First-principles data

YAg2Al2 (P4/nmm, tetragonal), (110) slab, 8.5 Å film
functional: hybrid DFT (HSE06)
density of states N(E) averaged over approximately E_F ± 0.2 eV: 0.412 states/eV per atom

Cr3Si-type Mo3Al, Ga_Mo, 1 in 24
functional: DFT (r2SCAN)
density of states N(E) averaged over approximately E_F ± 0.4 eV: 0.484 states/eV per atom